We ran TM on MoSi2-type AlCr$_{2}$ (uniaxially strained by +1.5% along [001]) and found that its volume is 12.3 Å³/atom.
When CuPt$_{5}$ (Amm2, No. 38) is calculated with r²SCAN, the density of states within about 0.2 eV of the Fermi level is 1.473 states/eV per atom and the energy relative to the Cmmm structure is 87.99 meV/atom.
When Ta2Se3 (P21/m) (+1% uniaxial strain along [100]) is calculated with optB88-vdW, the theoretical band gap is 0.00 eV.
We ran LDA on Ge$_{2}$H$_{2}$S$_{3}$ (R-3, No. 148) (+1.5% (0001) biaxial strain) and found that its theoretical band gap is 2.33 eV.
When Sc4TiAsTe2 (P2/m) is calculated with PBEsol (remark: not the ground state), the volume is 22.8 Å³/atom.
When Ba$_{3}$CrO$_{9}$Ta$_{2}$ (P-3m1, No. 164) (uniaxially strained by -2% along [0001]) is calculated with PBEsol, the net moment is 0.13 μB/atom.
When La3Cu4Ge4 (I-43m) is calculated with r²SCAN, the reflectance at 589 nm is 58.03 %, the refractive index at 589 nm is 2.888, the extinction coefficient at 589 nm is 3.522, the refractive index at 193 nm is 1.086 and the extinction coefficient at 193 nm is 1.958.
We ran PBEsol on LaMn$_{2}$NSi$_{2}$ (Cmmm, No. 65) ([100] axis strained by +1%, remaining dimensions unchanged) and found that its net moment is 0.00 μB/atom.
When CuAu5In2 (Pmm2) (+2% biaxial strain in the (010) plane) is calculated with WC (remark: doubtful: the k-mesh, or the interpolation on it, may be too coarse), the density of states within about 0.2 eV of the Fermi level is 0.303 states/eV per atom.
We ran MACE-MPA-0 (machine-learned potential) on Na2Nb2Se3Te (P3m1) and found that its lowest optical phonon at the zone centre (negative if imaginary) is 34.15 cm⁻¹.
When C4HN5 (P21/c) is calculated with MS-B86bl, the theoretical band gap is 4.25 eV.
We ran PBEsol on Co$_{2}$FeRh (I-4m2, No. 119) and found that its energy of formation is 0.06 eV/atom.
We ran HSE06 on infinite-layer CaCuO$_{2}$ and found that its theoretical band gap is 0.00 eV. In the lab, it shows a band gap of 1.5 eV.
When AlCaIrTi (P-42m, No. 111) is calculated with PET-OMAD-S (machine-learned potential), the transverse speed of sound in a polycrystal is 2.316 km/s and the elastic Debye temperature is 303.5 K.
When Ge$_{2}$NiSi$_{2}$Zr$_{3}$ (Pmm2, No. 25) is calculated with MACE-MPA-0 (machine-learned potential), the volume is 17.3 Å³/atom.
When matlockite-type BaFBr (P4/nmm) is calculated with PBEsol, the static permittivity is 9.1.
When Cd$_{4}$S$_{2}$SeTe (P3m1, No. 156) (uniaxially strained by -2% along [0001]) is calculated with AM05, the energy relative to the unstrained cell is 2.020 meV/atom and the uniaxial stress, positive in tension is -1.124 GPa.
When Sc8AsP3Te4 (R-3m) (on the lattice of Sc8AsP3Se4) is calculated with HSE06, the theoretical band gap is 0.00 eV.
When AuSi4Sb2 (C2/m) is calculated with r²SCAN, the density of states within about 0.2 eV of the Fermi level is 0.291 states/eV per atom.
We ran HSE06+D3 on S$_{3}$Se$_{3}$TiZr$_{2}$ (R3, No. 146) (uniaxially strained by -0.5% along [11-20]) and found that its mean transverse strain is 0.105 %.
We ran PET-OMAD-S (machine-learned potential) on beta-niobium hemicarbide (P-31m, No. 162) (uniaxially strained by -2% along [11-20]) and found that its energy relative to the unstrained cell is 4.119 meV/atom and its uniaxial stress, positive in tension is -4.794 GPa.
We ran GLLB-SC on Mg4SnSiO8 (P3m1) (+2% uniaxial strain along [1-100]) and found that its mean electron mass is 0.54 m_e.
When HgPbS (P3m1, No. 156) (using the HgGeS cell parameters) is calculated with HSE06, the theoretical smallest direct gap is 0.848 eV and the median energy of the optical transitions is 2.534 eV.
We ran AM05 on GaLa$_{2}$Te (R-3m, No. 166) and found that its volume is 31.6 Å³/atom.
When BaO$_{6}$SrVZr (F-43m, No. 216) is calculated with PBEsol, the density of states within about 0.2 eV of the Fermi level is 0.327 states/eV per atom, the spin polarisation near the Fermi level is 87.53 % and the largest spin moment on one atom is 0.712 μB.
We ran r²SCAN on cubic titanium disulphide ([001] axis strained by -2.4%, remaining dimensions unchanged) and found that its energy relative to the unstrained cell is 3.697 meV/atom and its uniaxial stress, positive in tension is -2.197 GPa.
We ran optB88-vdW on CrFe$_{3}$Se$_{4}$ (P-43m, No. 215) and found that its net moment is 0.96 μB/atom.
When Al$_{3}$Ga$_{2}$Hg$_{3}$Pd (P-62m, No. 189) is calculated with r²SCAN-L, the theoretical band gap is 0.00 eV.
When O$_{4}$TaW (Pmn2$_{1}$, No. 31) is calculated with PBEsol, the volume is 11.4 Å³/atom.
We ran PBEsol on Cu$_{6}$InSn$_{2}$ (C2/m, No. 12) and found that its energy of formation is 0.06 eV/atom.
When PSeV (Immm, No. 71) (+1.5% (001) biaxial strain) is calculated with r²SCAN, the density of states within about 0.2 eV of the Fermi level is 0.342 states/eV per atom, the spin polarisation near the Fermi level is 59.72 %, the largest spin moment on one atom is 0.969 μB, the energy relative to the unstrained cell is 4.511 meV/atom and the mean in-plane stress, positive in tension is 3.291 GPa.
When Fe2As2N3Br3 (P1) is calculated with LDA, the largest spin moment on one atom is 2.866 μB.